First-principles data

crystal & case & method & remark & result \\
\hline
Si(111):H (1 H per top Si) & etch step Br2(g) → Br (on a further Si) + Br (on a further Si), with the surface's Si-Si parted, and Si-H formed (the first reaction of Br2 near the Ge-Si back bond of (*Si)GeBr3), 1.15 nm² cell & HSE06-D3(BJ)//r²SCAN+rVV10 & r2SCAN+rVV10 missed its lab check on barriers; another bond may react more easily & ΔE‡ relative to the adsorbed reactants 1.00 eV; transition state energy ETS referenced to the free reactants 0.55 eV; activation energy of the reverse reaction 0.62 eV; effective barrier (largest energy rise from an earlier to a later state along the pathway) 1.00 eV \\
β-Si3N4(0001) (NH2: 6.0/nm², NH: 6.0/nm²) & reaction N-TaCl4* + N2H4 → N-TaCl3(NHNH2)* + HCl (co-reactant's ligand exchange; following N-H* + TaCl5 → N-TaCl4* + HCl; the grafted Ta is bonded to one N of the surface; one surface proton has also moved), 1.50 nm² cell & r²SCAN+rVV10 & this method missed its lab check on barriers; a higher saddle may lie on the way; other bonds change too & barrier height ΔE‡ referenced to the adsorbed reactant state 1.21 eV; transition state energy ETS referenced to the non-interacting reactants 0.19 eV; reverse activation barrier from an intermediate 0.41 eV \\
bare (111)-oriented bixbyite In2O3 surface & etch step *OH + *OH → *O + H2O(g) (H2O forming from OH and a neighbouring OH; once the site has reacted with 2 HBr), 1.78 nm² cell & rev-vdW-DF2//r²SCAN+rVV10 & not checked against measurements; the initial surface may have a lower form & E_act 1.36 eV \\
α-cristobalite SiO2(101) with 4.9 single silanols per nm² & reaction O-Co(iPr-amd)* + H2O → O-Co(OH)* + HiPr-amd (co-reactant's ligand exchange; following O-H* + Co(iPr-amd)2 → O-Co(iPr-amd)* + HiPr-amd; the grafted Co is bonded to one O and one OH of the surface; iPr-amd = N,N'-diisopropylacetamidinato), 1.63 nm² cell & ωB97M-V//r²SCAN+rVV10 & r2SCAN+rVV10 missed its lab check on barriers; a lower path may exist; the reference surface isn't in its lowest form; the reference surface relaxed to a lower form & forward reaction barrier from the adsorbed state 0.30 eV; relative energy of the transition state (zero = separated reactants) -0.45 eV; backward barrier from the adsorbed products 0.43 eV; overall reaction barrier, maximum energy rise from any state to a subsequent state, including product desorption 1.96 eV \\
uncovered Ta(110) surface & reaction Cl* + H* → HCl (ligand's removal by adsorbed hydrogen; following HCl → Cl* + H*), 1.23 nm² cell & RPBE//r²SCAN+rVV10 & not checked against measurements; no saddle was found & ΔE‡ 2.87 eV \\
bare InAs(110) & etch step (*As)(*AsH)(*F)InF2 → the surface without it + InF3(g) (InF3 leaving; once the site has reacted with 3 HF), 1.57 nm² cell & rev-vdW-DF2//r²SCAN+rVV10 & not checked against measurements; it's only for a move to another site; the saddle may be that of another motion & kinetic barrier 0.63 eV; reverse activation energy from an intermediate 0.59 eV; overall activation energy with desorption included, taken as the largest climb from any state to a later one 2.11 eV \\
m-HfO2(-111) fluorinated to 18.3 F per nm² & ligand transfer F* + Al(CH3)3 → CH3* + AlF(CH3)2, which hands CH3 to a top Hf atom (originally bonded to 5 F and 3 O; already with 1 CH3 in place of as many F), 1.31 nm² cell & HSE06-D3(BJ)//r²SCAN+rVV10 & r2SCAN+rVV10 missed its lab check on barriers; a higher saddle may lie on the way; a surface atom is also pulled from its site; the starting surface has a lower form; the surface is metastable, as it has a lower form & intrinsic barrier from the adsorbed state 0.81 eV; apparent activation barrier relative to the separated reactants -0.10 eV; backward barrier from the adsorbed product state 1.62 eV \\
Ge(111):H (1 H per top Ge) & etch step (*Ge)GeF3 + HF(g) + H2O(g) → *GeH + GeF4(g) + H2O(g) (HF breaking the last Ge-Ge back bond, with H2O as the proton's relay; once the site has reacted with 2 HF), 1.25 nm² cell & HSE06-D3(BJ)//r²SCAN+rVV10 with a ωB97M-V cluster correction & r2SCAN+rVV10 missed its lab check on barriers; a barrierless path may exist; a lower path may exist; other bonds change too & ΔE‡ relative to the adsorbed reactants 2.33 eV; transition state energy ETS referenced to the free reactants 1.45 eV \\
Si0.5Ge0.5(100)-(2×1), with one F on each dimer atom & etch step (*Si)GeF3 + *Ge-F → *Si + *Ge + GeF4(g) (GeF4 leaving, with a neighbour's F; once the site has reacted with 2 F2), at the Ge that starts bonded to F at 1.70, F at 1.76, F at 1.76, F at 2.27 and Si at 2.37 Å, whose 2.37 Å bond breaks, 1.22 nm² cell & RPBE//r²SCAN+rVV10 & r2SCAN+rVV10 missed its lab check on barriers; a higher saddle may lie on the way; one random arrangement of the alloy; the saddle covers only a later part of the step & E_act 1.13 eV; effective barrier (largest energy rise from an earlier to a later state along the pathway, including desorption) 1.13 eV \\
amorphous sp² network of BN & reaction B-N + HCl → B-Cl + H-N of one molecule with one B-N bond, at the bond with the lowest transition state found & rev-vdW-DF2 on r²SCAN+rVV10 geometries & barely checked against measurements; the glass is a bond-switching model; probably about 0.2 eV too low, to judge by coupled cluster on molecules; the molecule may have easier ways to react & energy barrier relative to the most stable pre-reaction complex at the bond 0.03 eV \\
hydroxylated α-Al2O3(0001), with 15.3 bridging OH per nm² & reaction O-Zr(NEtMe)3* + H2O → O-Zr(NEtMe)2(OH)* + HNEtMe (co-reactant's ligand exchange; following O-H* + Zr(NEtMe)4 → O-Zr(NEtMe)3* + HNEtMe; the grafted Zr is bonded to one O and two OH of the surface), 1.37 nm² cell & RPBE//r²SCAN+rVV10 & r2SCAN+rVV10 missed its lab check on barriers; a lower path may exist; the saddle covers only part of the step & barrier height ΔE‡ referenced to the adsorbed reactant state 0.55 eV; transition state energy ETS referenced to the non-interacting reactants 0.42 eV; backward activation energy from the adsorbed product complex 0.61 eV \\
AlN(10-10) surface with one OH on every surface Al atom and one H on every surface N atom & etch step *Al + *OH + HF(g) + HF(g) → *Al-F + HF(g) + H2O(g) (HF turning OH into H2O, with a second HF as the proton's relay), 0.93 nm² cell & r²SCAN+rVV10 & not checked against measurements; the surface is metastable, as it has a lower form & ΔE‡ relative to the adsorbed reactants 0.40 eV; transition state energy ETS referenced to the free reactants -1.22 eV; backward barrier from the surface-bound products 0.27 eV; effective barrier (largest energy rise from an earlier to a later state along the pathway, including desorption) 1.19 eV \\
hydroxylated β-Ga2O3(010) (5.8 nm⁻² terminal OH, 5.8 nm⁻² bridging OH) & etch step *Ga + *OH + HF(g) + H2O(g) → *Ga-F + H2O(g) + H2O(g) (HF turning OH into H2O, with H2O as the proton's relay), 1.37 nm² cell & HSE06-D3(BJ)//r²SCAN+rVV10 & not checked against measurements; a barrierless path may exist; a higher saddle may lie on the way; the saddle covers only a later part of the step & reaction barrier relative to the initial structure of the pathway 0.03 eV; transition state energy ETS referenced to the free reactants -1.55 eV \\
otherwise H-covered 4H-SiC(000-1) with bilayer steps & reaction SiH2Cl* + H* → SiH2* + HCl(g) (elimination from an adsorbed fragment; the group's Cl leaves with the other site's H, and its Si atom bonds to that site) at an atom of a step's edge and a top atom bonded to it (Si-SiH2Cl and C-H), 2.62 nm² cell & HSE06-D3(BJ)//r²SCAN+rVV10 & not checked against measurements & ΔE‡ 2.88 eV; backward barrier from the adsorbed products 0.15 eV; overall reaction barrier, maximum energy rise from any state to a subsequent state, including product desorption 3.08 eV \\
OH-terminated anatase TiO2(001) with 4.7 terminal OH groups per nm² & reaction O-H* + Ti(OMe)4 → O-Ti(OMe)3* + MeOH (first ligand exchange), 1.28 nm² cell & HSE06-D3(BJ)//r²SCAN+rVV10 & r2SCAN+rVV10 missed its lab check on barriers; a higher saddle may lie on the way & forward reaction barrier from the adsorbed state 0.85 eV; relative energy of the transition state (zero = separated reactants) -1.46 eV; backward barrier from the adsorbed products 0.03 eV; overall reaction barrier, maximum energy rise from any state to a subsequent state, including product desorption 1.02 eV \\
otherwise clean GaN(10-10), with one Sc atom in the nearest like top site that isn't bonded to the site & reaction CH3* + H* → CH4(g) (recombinative desorption) at two bonded surface atoms (Ga-CH3 and N-H), 1.32 nm² cell & ωB97M-V//r²SCAN+rVV10 & r2SCAN+rVV10 missed its lab check on barriers & ΔE‡ 2.65 eV; backward barrier from the adsorbed products 1.38 eV \\